Relaxed structures from a DFT study of these cases:
- Ir in place of one Si atom 0.6 Å below the Ni-terminated δ-Ni2Si(100) surface; axes b < a < c
- Ir in place of one Si atom 3.1 Å below the Ni-terminated δ-Ni2Si(100) surface; axes b < a < c
- Ir in place of one Si atom 3.5 Å below the Ni-terminated δ-Ni2Si(100) surface; axes b < a < c

They can include metastable forms, forms that only their symmetry keeps from distorting, and reference structures, such as a clean host or a free molecule. Many lattices were held, and may come from another functional. Learned potentials proposed many of the starting structures, and made any amorphous part.

A slab (1 Ir, 40 Ni and 19 Si atoms), relaxed in rev-vdW-DF2 with the first 24 atoms held:
60
Lattice="7.9554 0 0 -3.4654 6.5672 0 0 0 25.6" pbc="T T F"
Ni 0.833 1.489 5.5
Ni -0.9 4.773 5.5
Ni 3.056 2.662 6.145
Ni 1.323 5.945 6.145
Si 6.811 0.446 6.372
Si 5.078 3.729 6.372
Si 2.833 0.446 6.732
Si 1.101 3.729 6.732
Ni -0.922 2.662 6.958
Ni -2.655 5.945 6.958
Ni 4.811 1.489 7.603
Ni 3.078 4.773 7.603
Ni 1.412 1.794 8.006
Ni -0.321 5.078 8.006
Ni 7.145 0.622 8.652
Ni 5.412 3.905 8.652
Si 3.39 2.838 8.878
Si 1.657 6.122 8.878
Si -0.588 2.838 9.238
Si -2.321 6.122 9.238
Ni 3.167 0.622 9.464
Ni 1.434 3.905 9.464
Ni 5.39 1.794 10.109
Ni 3.657 5.078 10.109
Ni 0.861 1.504 10.526
Ni -0.859 4.794 10.528
Ni 1.342 5.955 11.101
Ni 3.086 2.677 11.195
Si 5.113 3.747 11.272
Si 6.824 0.452 11.379
Si 2.867 0.452 11.763
Si 1.126 3.752 11.762
Ni -0.883 2.67 11.953
Ni -2.626 5.972 11.953
Ni 4.855 1.393 12.628
Ni 3.026 4.861 12.628
Ni 1.418 1.797 13.052
Ni -0.208 5.135 13.075
Ni 5.503 3.951 13.439
Ni 7.175 0.636 13.636
Si 3.408 2.846 13.8
Si 1.77 6.179 14.227
Si -0.579 2.84 14.278
Si -2.313 6.125 14.278
Ni 3.176 0.636 14.539
Ni 1.454 3.901 14.54
Ni 5.279 2.136 15.031
Ni 3.879 4.79 15.032
Ni -1.006 4.714 15.544
Ni 0.862 1.502 15.594
Ni 3.008 2.634 16.135
Ir 6.608 0.334 16.216
Ni 0.977 5.76 16.346
Ni -0.991 2.639 16.814
Ni -2.71 5.897 16.815
Si 2.67 0.505 16.881
Si 1.059 3.556 16.881
Si 4.956 3.662 16.908
Ni 4.741 1.417 17.363
Ni 2.981 4.751 17.364

A slab (1 Ir, 40 Ni and 19 Si atoms), relaxed in rev-vdW-DF2 with the first 24 atoms held:
60
Lattice="7.9554 0 0 -3.4654 6.5672 0 0 0 25.6" pbc="T T F"
Ni 0.833 1.489 5.5
Ni -0.9 4.773 5.5
Ni 3.056 2.662 6.145
Ni 1.323 5.945 6.145
Si 6.811 0.446 6.372
Si 5.078 3.729 6.372
Si 2.833 0.446 6.732
Si 1.101 3.729 6.732
Ni -0.922 2.662 6.958
Ni -2.655 5.945 6.958
Ni 4.811 1.489 7.603
Ni 3.078 4.773 7.603
Ni 1.412 1.794 8.006
Ni -0.321 5.078 8.006
Ni 7.145 0.622 8.652
Ni 5.412 3.905 8.652
Si 3.39 2.838 8.878
Si 1.657 6.122 8.878
Si -0.588 2.838 9.238
Si -2.321 6.122 9.238
Ni 3.167 0.622 9.464
Ni 1.434 3.905 9.464
Ni 5.39 1.794 10.109
Ni 3.657 5.078 10.109
Ni 0.875 1.497 10.508
Ni -0.869 4.803 10.508
Ni 3.079 2.657 11.158
Ni 1.333 5.965 11.157
Si 6.84 0.449 11.336
Si 5.099 3.75 11.335
Si 2.861 0.459 11.826
Si 1.13 3.743 11.77
Ni -0.888 2.679 11.88
Ni -2.627 5.959 11.972
Ni 4.908 1.538 12.59
Ni 3.086 4.776 12.571
Ni 1.379 1.791 13.057
Ni -0.34 5.051 13.057
Ni 7.123 0.584 13.579
Ni 5.37 3.907 13.577
Si 3.391 2.892 13.906
Si 1.704 6.091 13.908
Si -0.679 2.789 14.139
Ni 3.314 0.698 14.307
Ni 1.302 3.834 14.485
Ir -2.266 6.149 14.533
Ni 3.486 4.985 15.048
Ni 5.444 1.825 15.18
Ni 0.254 1.518 15.825
Ni -1.202 4.277 15.825
Ni 2.698 2.489 16.052
Ni 0.977 5.746 16.053
Si 2.445 0.241 16.517
Si 0.765 3.551 16.846
Si 6.384 0.257 16.887
Si 4.683 3.482 16.888
Ni -3.016 5.755 16.907
Ni 4.369 1.255 17.367
Ni -1.287 2.468 17.429
Ni 2.721 4.584 17.383

A slab (1 Ir, 40 Ni and 19 Si atoms), relaxed in rev-vdW-DF2 with the first 24 atoms held:
60
Lattice="7.9554 0 0 -3.4654 6.5672 0 0 0 25.6" pbc="T T F"
Ni 0.833 1.489 5.5
Ni -0.9 4.773 5.5
Ni 3.056 2.662 6.145
Ni 1.323 5.945 6.145
Si 6.811 0.446 6.372
Si 5.078 3.729 6.372
Si 2.833 0.446 6.732
Si 1.101 3.729 6.732
Ni -0.922 2.662 6.958
Ni -2.655 5.945 6.958
Ni 4.811 1.489 7.603
Ni 3.078 4.773 7.603
Ni 1.412 1.794 8.006
Ni -0.321 5.078 8.006
Ni 7.145 0.622 8.652
Ni 5.412 3.905 8.652
Si 3.39 2.838 8.878
Si 1.657 6.122 8.878
Si -0.588 2.838 9.238
Si -2.321 6.122 9.238
Ni 3.167 0.622 9.464
Ni 1.434 3.905 9.464
Ni 5.39 1.794 10.109
Ni 3.657 5.078 10.109
Ni 0.714 1.426 10.584
Ni -0.931 4.756 10.56
Ni 2.961 2.612 11.023
Ni 1.295 5.931 11.124
Si 5.078 3.729 11.38
Si 6.704 0.389 11.686
Si 2.819 0.423 11.776
Si 1.074 3.73 11.776
Ni -0.93 2.643 12.101
Ni -2.675 5.95 12.101
Ni 4.628 1.728 12.547
Ni 3.172 4.487 12.547
Ni 1.502 1.842 13.058
Ni -0.392 5.04 13.075
Ni 5.444 3.922 13.695
Ir 1.779 6.186 13.662
Ni 7.372 0.742 13.885
Si 3.435 2.862 14.126
Si -0.565 2.917 14.415
Si -2.243 6.095 14.415
Ni 3.188 0.634 14.568
Ni 1.457 3.915 14.568
Ni 5.41 1.827 15.074
Ni 3.695 5.078 15.073
Ni 1.03 1.592 15.663
Ni -0.71 4.872 15.663
Ni 1.424 5.998 16.098
Ni 3.118 2.694 16.322
Si 6.877 0.48 16.698
Ni -0.862 2.727 16.794
Ni -2.567 5.957 16.793
Si 2.946 0.451 16.892
Si 1.17 3.818 16.892
Si 5.071 3.724 16.977
Ni 4.931 1.464 17.48
Ni 3.127 4.884 17.48
